Calculated properties

Calculations on the vacancy–F complex (V_Si–F_i) in diamond cubic Si (space group Fd-3m) (charge -1, Cs symmetry, local vibrational mode: the only one, mainly a stretch of Si-F) with RPBE at r²SCAN's lattice (remark: the ground state's spin is unsure) yield a harmonic mode frequency ω (64-site supercell, Brillouin zone sampled at one point) of 723 cm-1.